reaction iPr-dad* → 2 CH3CH(CH3)NCH* on Si-terminated CoSi2(111), iPr-dad: 1,4-diisopropyl-1,4-diazabutadiene
functional: RPBE//rev-vdW-DF2
remark: not checked against measurements
reaction energy (each species adsorbed separately): -0.63 eV